{"formula": "rhombohedral In6Al2N3As5", "sg": "No. 160", "xc": "PET-OMat-S (machine-learned potential)", "lowest zone-center optical phonon frequency (negative if imaginary) [cm⁻¹]": 15.06}
{"formula": "orthorhombic Ca2RuCoSn4", "sg": "No. 38", "xc": "MACE-MPA-0 (machine-learned potential)", "lowest zone-center optical phonon frequency (negative if imaginary) [cm⁻¹]": 66.38}